Formula, Space group, Case, Method, Remark, Result
LaZrSr₂O₆, Fm-3m, -, revPBE, -, electronic DOS in a window of about ±0.2 eV centered on the Fermi energy 0.722 states/eV per atom
AlSb, -, "two-dimensional crystal, +1.5% in-plane uniaxial strain perpendicular to the shortest lattice vector", LDA (VWN), -, electronic DOS in a window of about ±0.2 eV centered on the Fermi energy 0.484 states/eV per atom
α-Ti, -, -, r2SCAN, -, electronic DOS in a window of about ±0.2 eV centered on the Fermi energy 0.902 states/eV per atom; ⟨vF⟩ 3.164 10⁵ m/s
rutile NbO₂, -, at 6 GPa, r2SCAN, -, electronic DOS in a window of about ±0.2 eV centered on the Fermi energy 0.437 states/eV per atom
Cu, Fm-3m, -, WC, -, electronic DOS in a window of about ±0.2 eV centered on the Fermi energy 0.300 states/eV per atom; ⟨vF⟩ 10.86 10⁵ m/s
L10 CuNi, -, -, r2SCAN, doubtful, electronic DOS in a window of about ±0.2 eV centered on the Fermi energy 1.014 states/eV per atom
Ta2TiVC4, P2/m, -1% biaxial strain in the (010) plane, rev-vdW-DF2, -, electronic DOS in a window of about ±0.2 eV centered on the Fermi energy 0.405 states/eV per atom
alpha-Ta, -, (001) in-plane biaxial strain of +1%, PBEsol, -, electronic DOS in a window of about ±0.2 eV centered on the Fermi energy 1.322 states/eV per atom; ⟨vF⟩ 6.040 10⁵ m/s; strain energy per atom 2.303 meV per atom; mean in-plane stress (negative in compression) 2.290 GPa
Ge₃C, P-3m1, -, r2SCAN+rVV10, -, electronic DOS in a window of about ±0.2 eV centered on the Fermi energy 0.263 states/eV per atom
Pt₂Mn₃Re₃, P-6m2, -, PBEsol, doubtful, electronic DOS in a window of about ±0.2 eV centered on the Fermi energy 0.420 states/eV per atom
MnTiCa₂O₆, P4/mmm, -, PBEsol, not the ground state; doubtful, electronic DOS in a window of about ±0.2 eV centered on the Fermi energy 0.069 states/eV per atom; spin polarization around the Fermi energy 93.00 %
TaHf₂S₅Se, Cm, (001) in-plane biaxial strain of -1.5%, PBE, -, electronic DOS in a window of about ±0.2 eV centered on the Fermi energy 0.276 states/eV per atom
Al₅PtW₂, P4/mmm, -, PW91, -, electronic DOS in a window of about ±0.2 eV centered on the Fermi energy 0.520 states/eV per atom
Ti₃C₂, R3m, (0001) in-plane biaxial strain of +1%, optB86b-vdW, -, electronic DOS in a window of about ±0.2 eV centered on the Fermi energy 0.461 states/eV per atom
SnTaSr₂O₆, C2/m, -, PBE, -, electronic DOS in a window of about ±0.2 eV centered on the Fermi energy 0.219 states/eV per atom
InAg₂N₂I, I-4m2, (001) in-plane biaxial strain of +1.5%, vdW-DF-C09, -, electronic DOS in a window of about ±0.2 eV centered on the Fermi energy 0.364 states/eV per atom; strain energy per atom 5.552 meV per atom; mean in-plane stress (negative in compression) 3.197 GPa
IrTiO₄, Cmmm, shear strain of +3.6% between the [010] and [100] directions, PBE, -, electronic DOS in a window of about ±0.2 eV centered on the Fermi energy 0.395 states/eV per atom; strain energy per atom 1.595 meV per atom; shear stress 1.296 GPa
NbTiSiGe, Pmm2, +2% biaxial (001) strain at constant perpendicular cell length, PBEsol, -, electronic DOS in a window of about ±0.2 eV centered on the Fermi energy 0.576 states/eV per atom; strain energy per atom 15.12 meV per atom; mean in-plane stress (negative in compression) 7.573 GPa
Ga2Se2Te, R-3m, on the lattice of Sb2Se2Te, rev-vdW-DF2, -, electronic DOS in a window of about ±0.2 eV centered on the Fermi energy 0.507 states/eV per atom
GdCuSn, P63mc, +2% uniaxial strain along [1-100], PBEsol, doubtful, electronic DOS in a window of about ±0.2 eV centered on the Fermi energy 0.208 states/eV per atom; spin polarization around the Fermi energy 27.45 %
ordered Hf₀.₅Zr₀.₅, P-6m2, (0001) in-plane biaxial strain of -3%, PBEsol, -, electronic DOS in a window of about ±0.2 eV centered on the Fermi energy 0.949 states/eV per atom; mean in-plane stress (negative in compression) -5.736 GPa
Pd₂TiZrSi₄, Pm, (100) in-plane biaxial strain of -2%, vdW-DF-C09, -, electronic DOS in a window of about ±0.2 eV centered on the Fermi energy 0.315 states/eV per atom
IrTiSi₂, P2₁/m, uniaxial strain ε = +2.25% along [001], TPSS, -, electronic DOS in a window of about ±0.2 eV centered on the Fermi energy 0.578 states/eV per atom
Mo₂VS₃Se₃, P3m1, -, LAK, -, electronic DOS in a window of about ±0.2 eV centered on the Fermi energy 0.120 states/eV per atom; spin polarization around the Fermi energy -57.34 %; largest local spin magnetic moment μ_spin 0.972 μ_B
CuNiWTi, P4mm, -, LAK, -, electronic DOS in a window of about ±0.2 eV centered on the Fermi energy 0.536 states/eV per atom; ⟨vF⟩ 3.102 10⁵ m/s
NiCo₂Si₆, P-3m1, -, WC, -, electronic DOS in a window of about ±0.2 eV centered on the Fermi energy 0.220 states/eV per atom
In₂KCSb, P4mm, +3% biaxial (001) strain at constant perpendicular cell length, r2SCAN+D3(BJ), -, electronic DOS in a window of about ±0.2 eV centered on the Fermi energy 0.321 states/eV per atom
Al₆TaW, C2/m, -, SCAN, -, electronic DOS in a window of about ±0.2 eV centered on the Fermi energy 0.384 states/eV per atom
PdFe₇, Cmmm, uniaxial strain ε = +1% along [100], PBE, -, "electronic DOS in a window of about ±0.2 eV centered on the Fermi energy 0.935 states/eV per atom; spin polarization around the Fermi energy 2.31 %; largest local spin magnetic moment μ_spin 2.690 μ_B; strain energy per atom 0.372 meV per atom; uniaxial stress (+ tensile, − compressive) 0.768 GPa"
L12 Au₃Pd, Pm-3m, uniaxial strain ε = -3% along [001], PBEsol, doubtful, electronic DOS in a window of about ±0.2 eV centered on the Fermi energy 0.322 states/eV per atom
Nb, Fm-3m, -, PBEsol, -, electronic DOS in a window of about ±0.2 eV centered on the Fermi energy 1.483 states/eV per atom; ⟨vF⟩ 5.254 10⁵ m/s
CoFe₂Mn₂, Cm, -, PBEsol, -, electronic DOS in a window of about ±0.2 eV centered on the Fermi energy 1.477 states/eV per atom; spin polarization around the Fermi energy -10.79 %; largest local spin magnetic moment μ_spin 1.033 μ_B